We ran PET-OMat-S (machine-learned potential) on the (001) surface of PtPd2 [I4/mmm] (11.9 Å film) and found that its surface energy is 1.58 J/m².
When NbIrSi(100) surface [Pnma] (12.8 Å thick layer) is calculated with PW91 (remark: doubtful: it includes the strain energy of another functional's geometry), the surface energy is 3.11 J/m².
When MgGeN<sub>2</sub>(11-20) surface [R3m] (6.4 Å thick layer) is calculated with PET-OMat-S (machine-learned potential), the surface energy is 1.16 J/m².
When 2H-LiNbS<sub>2</sub>(10-10) surface [P6<sub>3</sub>/mmc] (5.8 Å thick layer) is calculated with PBEsol, the surface energy is 1.52 J/m².
When the (110) surface of In [Im-3m] (10.5 Å film) is calculated with PBE (remark: doubtful: it includes the strain energy of another functional's geometry), the surface energy is 0.31 J/m². Experimentally, In (phase not stated) has a mean surface energy of 0.674 J/m² (high temperature, printed temperature unit doubtful).
When TaNbO<sub>5</sub>(010) surface [P2<sub>1</sub>/m] (7.7 Å thick layer) is calculated with PBE, the surface energy is 0.59 J/m².
When GeS<sub>2</sub>(0001) surface [P3<sub>2</sub>21] (9.2 Å thick layer) is calculated with PBE, the surface energy is 0.41 J/m².
When PtPdSi<sub>2</sub>(100) surface [Pmn2<sub>1</sub>] (3.5 Å thick layer) is calculated with PBEsol, the surface energy is 1.43 J/m².
We ran PBEsol on YTaSi<sub>2</sub>(010) surface [Pmc2<sub>1</sub>] (5.3 Å thick layer) and found that its surface energy is 1.76 J/m².
We ran PBEsol+D3(BJ) on the (0001) surface of rhombohedral LaOF [R-3m] (6.7 Å film) and found that its surface energy is 1.29 J/m².
We ran PBE on SnSeTe(11-20) surface [P3m1] (10.3 Å thick layer) (remark: doubtful: it includes the strain energy of another functional's geometry) and found that its surface energy is 0.21 J/m².
When the (11-20) surface of beta-MoB2 [R-3m] (7.5 Å film) is calculated with MACE-MPA-0 (machine-learned potential), the surface energy is 3.10 J/m².
When orthorhombic FeB<sub>4</sub>(010) surface (7.9 Å thick layer) is calculated with LDA (remark: doubtful: it includes the strain energy of another functional's geometry), the surface energy is 4.35 J/m².
When BaAl<sub>2</sub>P<sub>2</sub>(11-20) surface [P6<sub>3</sub>/mmc] (6.0 Å thick layer) is calculated with MACE-MPA-0 (machine-learned potential), the surface energy is 0.59 J/m².
When the (110) facet of carobbiite (KF) (3.8 Å thick layer) is calculated with SevenNet-0 (machine-learned potential), the surface energy is 0.37 J/m².
We ran PET-OMAD-S (machine-learned potential) on the (001) surface of LiZn [Fd-3m] (5.9 Å film) and found that its surface energy is 0.93 J/m².
We ran PET-OMAD-S (machine-learned potential) on the (100) surface of Au3In [Pmmn] (9.4 Å film) and found that its surface energy is 0.81 J/m².
When SrCu<sub>2</sub>O<sub>3</sub>(100) surface [Pmmn] (6.0 Å thick layer) is calculated with r2SCAN+D4 (remark: doubtful), the surface energy is 1.16 J/m².
When Ta<sub>2</sub>NbGe<sub>4</sub>Si<sub>2</sub>(001) surface [C222] (13.4 Å thick layer) is calculated with r²SCAN, the surface energy is 1.94 J/m².
When ordered TaAs<sub>0.5</sub>P<sub>0.5</sub>(010) surface [Imm2] (5.0 Å thick layer) is calculated with r²SCAN (remark: doubtful: it includes the strain energy of another functional's geometry), the surface energy is 2.81 J/m².
We ran PBEsol on the (11-20) surface of AgIn [P-6m2] (7.9 Å film) and found that its surface energy is 0.56 J/m².
We ran PBEsol on W<sub>4</sub>Ag(110) surface [I4/mmm] (4.6 Å thick layer) and found that its surface energy is 2.44 J/m².
When ordered Ge<sub>0.5</sub>SiSn<sub>0.5</sub>C(100) surface [Imm2] (6.2 Å thick layer) is calculated with PBEsol, the surface energy is 1.68 J/m².
We ran MACE-MPA-0+D3(BJ) (machine-learned potential) on In<sub>3</sub>PAsSb(100) surface [Imm2] (8.7 Å thick layer) and found that its surface energy is 0.62 J/m².
We ran PET-OMAD-S (machine-learned potential) on Ta<sub>2</sub>NbGe<sub>6</sub>(001) surface [C222] (6.8 Å thick layer) and found that its surface energy is 1.81 J/m².
We ran RPBE on the (111) surface of NiSi2 [Fm-3m] (12.4 Å film) (remark: doubtful: it includes the strain energy of another functional's geometry) and found that its surface energy is 0.94 J/m².
We ran r2SCAN+SOC on the (11-20) surface of La2Al2I [P63/mmc] (8.7 Å film) (remark: doubtful: it includes the strain energy of another functional's geometry) and found that its surface energy is 0.93 J/m².
When ordered Mg<sub>0.25</sub>Zn<sub>0.75</sub>O(010) surface [Cm] (8.1 Å thick layer) is calculated with PBE+D3 (remark: doubtful: it includes the strain energy of another functional's geometry), the surface energy is 1.38 J/m².
When NiAgIn(11-20) surface [P3m1] (4.4 Å thick layer) is calculated with MACE-MPA-0 (machine-learned potential), the surface energy is 0.76 J/m².
When ordered Mg<sub>0.5</sub>Zn<sub>0.5</sub>O(010) surface [Cmmm] (11.6 Å thick layer) is calculated with PBE (remark: doubtful: it includes the strain energy of another functional's geometry), the surface energy is 3.10 J/m².
When Sn<sub>3</sub>Se<sub>2</sub>Te(11-20) surface [P-3m1] (8.7 Å thick layer) is calculated with PBE, the surface energy is 0.19 J/m².
We ran r²SCAN on zincblende GaP(110) surface (3.9 Å thick layer) (remark: doubtful: it includes the strain energy of another functional's geometry) and found that its surface energy is 0.70 J/m². Experimentally, the (110) surface of GaP (F-43m) has a surface energy of 1.9 J/m² (zinc-blende, (110) face).